First-principles data

formula, symmetry, case, functional, remark, density of states within about 0.2 eV of the Fermi level [states/eV per atom], largest spin moment on one atom [μB]
VSiSb(1 0 0), "P4/nmm, no. 129", d_slab = 3.5 Å, LDA, "doubtful: the run may have ended in a false, metastable or unconverged electronic or spin state", 1.737, 0.000